Crystal	Symmetry	System	Theory	Remark	Result	observed
Au₂N₂C₂SO	Pm, no. 6	-	TPSSh	-	calculated E_g 2.66 eV	-
CaMgTi₂O₆	R3, no. 146	-	r²SCAN	-	formation energy per atom -3.35 eV atom⁻¹	-
VSnO2	R-3m	-	PBEsol	-	lowest zone-center optical phonon frequency (negative if imaginary) 55.37 1/cm	-
Ge₂S₃Se	P1, no. 1	-	PET-MAD-S 1.6+D3(BJ) (machine-learned potential)	doubtful: it relaxed to a cell whose proportions differ from the given one's by over 8%	volume per atom 27.6 Å^3/atom	-
Hf2NbSi	P4/mmm	-	r²SCAN	-	phonon-limited basal-plane resistivity at 300 K 30.58 μΩ-cm; phonon-induced electrical resistivity in the c direction at 300 K 52.84 μΩ-cm; total EPC strength λ 0.651; electron MFP at 300 K 3.769 nm	-
CrB-type vanadium monoboride	-	uniaxially strained by -2.4% along [010], zero transverse strain	PBEsol	-	calculated E_g 0.00 eV	unstrained VB (Cmcm): band gap = 0 eV (metallic, no gap)
Ba₂CaO₃	C2/c, no. 15	shear strain of +3.6% between the [001] and [010] directions	r²SCAN	-	average nearest-neighbour interatomic distance 2.320 Å; shortest O–X distance (X in the first shell) 2.183 Å; longest O–X distance (X = first-shell neighbor) 2.257 Å	-
Pt₃SSe₂Te₃	P3m1, no. 156	-	HSE06+D3(BJ)	-	formation energy per atom -0.45 eV atom⁻¹	-
La₃O₄At	P4/mmm, no. 123	-	SG4	-	static ε_r 17.8	-
BaBiAs	P2₁/m, no. 11	-	HSE06	-	formation energy per atom -0.84 eV atom⁻¹	-
Al₃B₂As₅	Imm2, no. 44	biaxially strained by -3% in the (100) plane	PET-MAD-S 1.6+D3(BJ) (machine-learned potential)	without LO-TO splitting	highest phonon wavenumber at q = 0 (without LO–TO splitting) 658 1/cm	-
AgCd₂InSe₄	I-42m, no. 121	-	PET-OMAD-S (machine-learned potential)	-	volume per atom 27.7 Å^3/atom	-
Mn₃Ni₂	Immm, no. 71	-	HSE06	-	calculated E_g 0.00 eV	-
Hf₂SnS₂Se₄	P3m1, no. 156	uniaxially strained by +2% along [11-20], zero transverse strain	r²SCAN+D3(BJ)	-	average nearest-neighbour interatomic distance 2.622 Å; shortest Se–X distance (X in the first shell) 2.660 Å; longest Se–X distance (X = first-shell neighbor) 2.699 Å	-
Zr₃SeS₅	R3, no. 146	-	rVV10	-	volume per atom 23.6 Å^3/atom	-
MoRhCu	Imm2, no. 44	-	HSE06	-	shear sound speed (polycrystalline) 3.159 km s⁻¹; θ_D from the mean sound velocity 442.3 K	-
VPdSi	P6₃/mmc, no. 194	-	TM	-	N(E) within ~0.2 eV of E_F 0.969 states/eV per atom; spin polarization around the Fermi energy 30.04 %; maximum site-projected spin moment 0.407 μ_B	-
MgHgZn2S4	P3m1	-	PBEsol	-	calculated lowest direct band-gap energy E_dir 0.968 eV	-
ScYAl₂N₄	P2/m, no. 10	-	TASK	-	hole effective mass (harmonic mean over directions) 0.482 m_0	-
Ca6InGaO2	Fm-3m	-	MACE-MPA-0 (machine-learned potential)	-	compression modulus 53 GPa	-
PtPd₂Cd	P4/mmm, no. 123	-	LDA	-	second-order elastic constant C13 193.7 GPa; second-order elastic constant C33 240.2 GPa; second-order elastic constant C44 87.32 GPa; polycrystalline Poisson's ratio ν (Hill average) 0.385; polycrystalline longitudinal sound velocity 4.383 km s⁻¹; shear sound speed (polycrystalline) 1.893 km s⁻¹	-
BaY₃Pd	Pm-3m, no. 221	-	r²SCAN	-	N(E) within ~0.2 eV of E_F 1.323 states/eV per atom; modulus of rigidity (Hill average) 21.02 GPa; E_VRH 54.24 GPa; second-order elastic constant C11 73.81 GPa; second-order elastic constant C12 27.79 GPa; second-order elastic constant C44 19.79 GPa	-
YMgLa₂	Fm-3m, no. 225	in the unit cell of CaMgLa₂	HSE06	-	N(E) within ~0.2 eV of E_F 1.046 states/eV per atom; mean carrier speed at the Fermi energy 3.638 10⁵ m/s	-
Ta3Mo5	P-4m2	-	HISS	-	N(E) within ~0.2 eV of E_F 0.424 states/eV per atom	-